{"compound": "ordered Sc0.6Ga0.4N", "space_group": "Immm", "method": "hybrid DFT (HSE06)", "ΔHf [eV per atom]": -1.23}
{"compound": "ordered Ba0.5Sr0.5S6", "space_group": "C2", "method": "DFT (r2SCAN)", "ΔHf [eV per atom]": -0.63}
{"compound": "RaSnF6", "space_group": "R-3", "method": "PET-MAD-S 1.6+D3(BJ) (machine-learned potential)", "ΔHf [eV per atom]": -3.44}
{"compound": "ordered SrPdSi0.5Ge2.5", "space_group": "Amm2", "method": "PET-MAD-S 1.6 (machine-learned potential)", "ΔHf [eV per atom]": -0.56}
{"compound": "AgCu4Al3", "space_group": "P3m1", "method": "SevenNet-0 (machine-learned potential)", "ΔHf [eV per atom]": 0.00}
{"compound": "Nb2Ru6B", "space_group": "Fm-3m", "method": "PET-OMat-S (machine-learned potential)", "ΔHf [eV per atom]": -0.26}
{"compound": "TaV7Cr2Mn2", "space_group": "I4mm", "method": "PET-OMat-S (machine-learned potential)", "ΔHf [eV per atom]": -0.13}
{"compound": "Ca4GeS5", "space_group": "I4", "method": "PET-OMAD-S (machine-learned potential)", "ΔHf [eV per atom]": -1.82}
{"compound": "AlB2", "space_group": "P6/mmm", "experiment": "formation enthalpy = -67 kJ/mol, or -0.231 eV/atom (hexagonal)", "method": "SevenNet-0 (machine-learned potential)", "ΔHf [eV per atom]": -0.07}
{"compound": "NdAl2Ge2", "space_group": "P-3m1", "method": "SevenNet-l3i5 (machine-learned potential)", "ΔHf [eV per atom]": -0.45}
{"compound": "ZrS2Br2", "space_group": "P-1", "method": "r2SCAN+D3(BJ)", "ΔHf [eV per atom]": -1.54}
{"compound": "ordered Hf0.2Zr0.4Ti0.4N", "space_group": "Immm", "method": "DFT (r2SCAN)", "ΔHf [eV per atom]": -1.89}
{"compound": "Ti2CuH2", "space_group": "I4/mmm", "method": "DFT (LDA)", "remark": "doubtful: it includes the strain energy of another functional's geometry", "ΔHf [eV per atom]": -0.41}
{"compound": "Heusler TmAg2In", "method": "DFT (r2SCAN)", "ΔHf [eV per atom]": -0.29}
{"compound": "GaAl2Se3", "space_group": "C2/m", "method": "r2SCAN+D3(BJ)", "ΔHf [eV per atom]": -0.76}
{"compound": "B8 AlP", "experiment": "AlP (F-43m): formation enthalpy = -166.5 kJ/mol (single crystal, 298 K)", "method": "DFT (LDA)", "ΔHf [eV per atom]": -0.43}
{"compound": "AuCu2", "space_group": "I4/mmm", "method": "DFT (PBEsol)", "ΔHf [eV per atom]": -0.02}
{"compound": "Ba2SnGe", "space_group": "Amm2", "method": "hybrid DFT (HSE06)", "remark": "doubtful: it includes the strain energy of another functional's geometry", "ΔHf [eV per atom]": -0.71}
{"compound": "CaCuSb", "space_group": "P6_3/mmc", "method": "DFT (PBEsol)", "ΔHf [eV per atom]": -0.68}
{"compound": "BiScTe3", "space_group": "R3m", "method": "DFT (LDA)", "ΔHf [eV per atom]": -0.35}
{"compound": "TiNiAl2", "space_group": "P3m1", "method": "DFT (r2SCAN)", "ΔHf [eV per atom]": -0.20}
{"compound": "Sn2Ge5C", "space_group": "Pm", "method": "DFT (PBEsol)", "ΔHf [eV per atom]": 0.35}
{"compound": "LaCuIrGe2", "space_group": "I-4m2", "method": "DFT (PBEsol)", "ΔHf [eV per atom]": -0.61}
{"compound": "NbVO4", "space_group": "Cmcm", "method": "DFT (r2SCAN)", "remark": "doubtful: two programs disagree under PBEsol", "ΔHf [eV per atom]": -2.72}
{"compound": "MgZnGe3O8", "space_group": "Cm", "method": "DFT (r2SCAN)", "ΔHf [eV per atom]": -1.97}
{"compound": "Ba2Mg2AsPH2", "space_group": "P31m", "method": "PET-MAD-S 1.6 (machine-learned potential)", "ΔHf [eV per atom]": -0.97}
{"compound": "Rh2Au3Zn4", "space_group": "P-3m1", "method": "vdW-DF3-opt1", "remark": "doubtful: it includes the strain energy of another functional's geometry", "ΔHf [eV per atom]": -0.27}
{"compound": "ordered Ta0.5Nb0.5MoP2", "space_group": "P3m1", "method": "DFT (PBEsol)", "ΔHf [eV per atom]": -0.89}
{"compound": "L12 DyAl3", "method": "SevenNet-l3i5 (machine-learned potential)", "ΔHf [eV per atom]": -0.44}
{"compound": "CuNb2Se6", "space_group": "C2/m", "system": "isolated sheet, layer number N = 1", "method": "SCAN+rVV10", "remark": "doubtful: it includes the strain energy of another functional's geometry", "ΔHf [eV per atom]": -0.59}
{"compound": "BiSb5SeTe8", "space_group": "Cm", "method": "PBEsol+D3(BJ)", "remark": "doubtful: it includes the strain energy of another functional's geometry", "ΔHf [eV per atom]": -0.11}
{"compound": "Ca3Pd4Sn2", "space_group": "C2/m", "method": "DFT (PBEsol)", "ΔHf [eV per atom]": -0.75}